First-principles data

Q: What does PBEsol at r2SCAN's lattice give for a S-on-C substitution complexed with a Mg-on-Si substitution in 4H-silicon carbide (4H structure, net charge 0, C3v-symmetric geometry)?
A: The mean Mg–C distance (defect Mg to 3 C neighbours) is 2.026 Å.